DFT results

At the DFT (PBEsol) level, SiSn (F$\bar{4}$3m) shows a VRH shear modulus G of 38.39 GPa, a VRH-averaged elastic modulus E of 95.35 GPa, an elastic stiffness constant C$_{11}$ of 98.41 GPa, an elastic stiffness constant C$_{12}$ of 43.16 GPa, an elastic stiffness constant C$_{44}$ of 47.85 GPa and a VRH Poisson's ratio of 0.242.
According to LDA (VWN), a slab cut parallel to the (100) plane of MoWGe$_2$Si$_2$ (≈8-Å-thick layer, indices in the ordered crystal's lattice basis) has a DOS within ~0.2 eV of E$_F$ of 0.676 states/eV per atom.
At the PBE0@PBE level, AlLi$_5$O$_4$ (Pmmn) shows a computed smallest direct gap of 7.581 eV.
According to PET-OMat-S (machine-learned potential), the (11-20) surface of CoAuIn2Al2 (R-3m) (4.2 Å film) has a surface energy σ of 0.90 J m⁻².
At the revPBE level, Ir substituting for Ru in RuO2 (P42/mnm) (1 in 8) (remark: doubtful: it includes the strain energy of another functional's geometry) shows a substitutional energy of 0.59 eV.
According to HSE06@PBE, cinnabar CdTe(10$\bar{1}$0) (17.0 Å thin film) has a computed smallest direct gap of 1.278 eV. When bulk CdTe (cubic, F-43m) is measured, the band gap is 1.45 eV.
At the SCAN level, a hafnium atom occupying a zirconium lattice site (Hf$_{\mathrm{Zr}}$) in Ta$_2$ZrC$_3$ (P$\bar{3}$m1) (1 out of 4) (remark: doubtful: it includes the strain energy of another functional's geometry) shows a substitutional energy of -0.14 eV.
At the PBE+D3(BJ) level, a nanosheet of GaInS$_2$ (R3m) (4-layer slab) (remark: doubtful) shows an IP of 6.24 eV.